With rev-vdW-DF2//r²SCAN+rVV10, we obtain for the etch reaction AgCl(s) + HCOOH(g) → Ag(HCOO)(g) + HCl(g) of solid AgCl (Fm-3m) (remark: only r2SCAN+rVV10 has a lab check's verdict) an overall reaction energy per atom removed of 2.61 eV. Calculations on (CH3)3CNH2* dissociation to (CH3)3CNH* + H* on the HfN(100) surface exposing both Hf and N with r²SCAN+rVV10//rev-vdW-DF2 (remark: the same calculation in rev-vdW-DF2 missed its lab check; the barrier may be too low, as DFT didn't follow the whole path) yield an activation barrier from the adsorbed reactant of 0.95 eV and an energy of the transition state relative to the gas-phase reactant of -0.50 eV. With transition-state theory on r²SCAN+rVV10, we obtain for the reaction Sr-O + NH3 → Sr-NH2 + H-O of one molecule with one Sr-O bond in SrTiO3 in the amorphous state (at one 2.41 Å bond chosen for a low-lying TS, where the attacked Sr has 7 O neighbors and the leaving O has 2 Ti and 1 Sr, at 106° and 159° to the bond) (remark: not checked against measurements; a learned potential made the glass; other bonds change too; the search is unsure in glasses with a metal; includes the molecule's move from another atom, where it may react more easily; rough, as the saddle's unstable mode wasn't resolved; the attacked bond doesn't fully break; no tunnelling or back reaction) a log10 of the rate constant in s⁻¹ (once the molecule is beside the bond, 400 °C) of 7.9 and a log10 of the rate constant in s⁻¹ (once the molecule is beside the bond, 900 °C) of 10.1. Calculations on an In dangling bond (backed by two P and one O) near the interface of HfO2 on In-terminated InP(001) (0.9 Å into the InP from interface 2, the lower cation-terminated (001) face of InP against HfO2, total charge +1, reaction: In-H → bare In + H in a nearby bond) with HISS (remark: one path at one site in one model; an end point may not be fully relaxed; the products have a lower arrangement; not checked against measurements) yield an energy of the final state relative to the neutral passivated site alone and a hole at the valence edge of InP of -0.48 eV.